First-principles data

[r2SCAN meta-GGA] RhPt2ZnO6 (Cmmm), substitutional Au impurity at the Pt site (Au(Pt)), 1 in 6 (remark: doubtful: two programs disagree under PBEsol): ΔE_sub = 2.2 eV
[r2SCAN+SOC] GaAl7P7As (Cm), Sn substituting for Al (site 1 of 7), 1 in 14: ΔE_sub = 2.4 eV
[OFR2] Ra2ScPtO6 (Fm-3m), N substituting for O, 1 in 24 (remark: doubtful: it includes the strain energy of another functional's geometry): ΔE_sub = 3.8 eV
[HSE06 hybrid DFT] TaRu5Al4 (P4/mmm), Cu substituting for Ru (next to 4 Al, 6 Ru and 4 Ta), 1 in 20: ΔE_sub = 1.4 eV
[r2SCAN+SOC] Ti2Sn3S6Se4 (P3m1), As substituting for Se (site 1 of 4), 1 in 12 (remark: doubtful: it includes the strain energy of another functional's geometry): ΔE_sub = 1.7 eV
[SCAN+rVV10] MgCuSb (Pnma), substitutional Bi impurity at the Sb site (Bi(Sb)), 1 in 16 (remark: doubtful: it includes the strain energy of another functional's geometry): ΔE_sub = 0.5 eV
[rVV10] rhombohedral MoS2, substitutional Ge impurity at the Mo site (Ge(Mo)), 1 in 16: ΔE_sub = 4.8 eV
[DFT (PBEsol)] wurtz-stannite MgCu2SiS4, substitutional Cr impurity at the Cu site (Cr(Cu)), 1 in 8: ΔE_sub = 1.2 eV
[MACE-MPA-0 (machine-learned potential)] Ta2NbV2N5 (P3m1), substitutional W impurity at the vanadium site (W(V)) (site 1 of 2), 1 in 8: ΔE_sub = 1.0 eV
[r2SCAN+SOC] Ba2SnBiO6 (Fm-3m), substitutional Zr impurity at the Sn site (Zr(Sn)), 1 in 4: ΔE_sub = -5.2 eV
[HSE06 hybrid DFT] Cd7S2Se3Te2 (Cm), substitutional I impurity at the Te site (I(Te)) (site 1 of 2), 1 in 6 (remark: doubtful: it includes the strain energy of another functional's geometry): ΔE_sub = 0.8 eV
[r2SCAN meta-GGA] Mg6Sn5Bi (C2/m), substitutional Ge impurity at the Sn site (Ge(Sn)) (site 3 of 3), 1 in 10: ΔE_sub = 0.2 eV
[r2SCAN meta-GGA] Ti4Ru5Ga (P4/mmm), substitutional Si impurity at the Ga site (Si(Ga)), 1 in 4: ΔE_sub = -0.6 eV
[BEEF-vdW] CsKCl2F2 (I4mm), substitutional Ba impurity at the Cs site (Ba(Cs)), 1 in 5 (remark: doubtful: it includes the strain energy of another functional's geometry): ΔE_sub = -3.7 eV
[DFT (PBEsol)] sodalite-type Cd4Al6O12Te, substitutional Si impurity at the Al site (Si(Al)), 1 in 12 (remark: doubtful): ΔE_sub = 1.0 eV
[r2SCAN+SOC] HfTi3Ge2Si6 (C2), substitutional As impurity at the Ge site (As(Ge)) (10-fold site), 1 in 6 (remark: doubtful: it includes the strain energy of another functional's geometry): ΔE_sub = -0.4 eV
[SCAN+rVV10] Ti6PdBi (Pm-3), substitutional Pb impurity at the Bi site (Pb(Bi)), 1 in 4 (remark: doubtful: it includes the strain energy of another functional's geometry): ΔE_sub = 0.0 eV
[PET-OMat-S (machine-learned potential)] normal spinel MgAl2O4, substitutional Er impurity at the Mg site (Er(Mg)), 1 in 8: ΔE_sub = 0.0 eV
[HSE06 hybrid DFT] In2Ga2S3Te3, substitutional P impurity at the S site (P(S)) (site 1 of 3) in a sheet, 1 in 6 (remark: doubtful: it includes the strain energy of another functional's geometry): ΔE_sub = 1.8 eV
[PET-OMAD-S (machine-learned potential)] TiNb3CN3 (Pm-3m), substitutional S impurity at the C site (S(C)), 1 in 4: ΔE_sub = 0.8 eV
[DFT (PBEsol)] TiPt2Ga (Pmmn), Zn substituting for Ga, 1 in 8: ΔE_sub = 0.1 eV
[DFT (PBEsol)] La2Sc (R32), substitutional Ca impurity at the La site (Ca(La)) (next to 6 La and 6 Sc), 1 in 16: ΔE_sub = 0.3 eV
[r2SCAN meta-GGA] PbSe2 (I4/mcm), substitutional Ti impurity at the Pb site (Ti(Pb)), 1 in 8: ΔE_sub = -0.2 eV
[DFT-LDA] chalcopyrite CuGaTe2 (I-42d), substitutional Sb impurity at the Cu site (Sb(Cu)), 1 in 8 (remark: doubtful: it includes the strain energy of another functional's geometry): ΔE_sub = 2.9 eV
[r2SCAN meta-GGA] C15 TiCr2, substitutional Nb impurity at the Ti site (Nb(Ti)), 1 in 8: ΔE_sub = 0.0 eV
[r2SCAN meta-GGA] LaZnSi (P6_3/mmc), substitutional In impurity at the Zn site (In(Zn)), 1 in 12: ΔE_sub = 0.2 eV
[MS-PBEl] FePtPdCu (I-4m2), Co substituting for Pd, 1 in 8 (remark: doubtful: it includes the strain energy of another functional's geometry): ΔE_sub = 0.4 eV
[PET-MAD-S 1.6 (machine-learned potential)] Zr5BN4 (I4/m), substitutional Ti impurity at the Zr site (Ti(Zr)) (next to 1 B and 5 N), 1 in 15: ΔE_sub = 0.5 eV
[DFT (PBEsol)] SrCaNi4Sn2 (P-6m2), substitutional Sb impurity at the Sn site (Sb(Sn)), 1 in 8: ΔE_sub = -0.4 eV
[HSE06 hybrid DFT] SrHfPt (P4/nmm), substitutional Zr impurity at the Hf site (Zr(Hf)), 1 in 8: ΔE_sub = 0.0 eV
[PET-OMat-S (machine-learned potential)] D019 MoCo3, substitutional Au impurity at the Mo site (Au(Mo)), 1 in 6: ΔE_sub = 1.8 eV
[r2SCAN meta-GGA] La2Zr2O7 (Fd-3m), substitutional Sn impurity at the Zr site (Sn(Zr)), 1 in 8: ΔE_sub = 5.5 eV